Computed values

* Mg₂ZrO₄ in Pbam, No. 55, on the lattice of Mg2TiO4: SCAN0 calculated band gap 6.50 eV
* HfPd₂P₂ in P3̄m1, No. 164: r²SCAN ρ_ph(300 K) in the ab plane 25.30 μΩ-cm, ρ_c (phonon-limited, 300 K) 24.12 μΩ-cm, electron-phonon coupling strength λ 0.674, electronic mean free path at T = 300 K 3.869 nm
* Ti₆In₂O in P4/mmm, No. 123: GGA-PBEsol density of states N(E) averaged over approximately E_F ± 0.2 eV 1.211 states/eV per atom, isotropic shear modulus μ (Hill approximation) 38.86 GPa, aggregate Young's modulus Y (VRH) 106.4 GPa, elastic stiffness coefficient c11 162.3 GPa, elastic stiffness coefficient c12 138.8 GPa, elastic stiffness coefficient c13 115.7 GPa
* α-Bi2O3 in P21/c, +1.6% biaxial strain in the (001) plane: GW (G0W0 from PBEsol) calculated lowest direct bandgap 3.409 eV; vs measured: unstrained Bi2O3 (β, tetragonal, P-421c): band gap 2.58 eV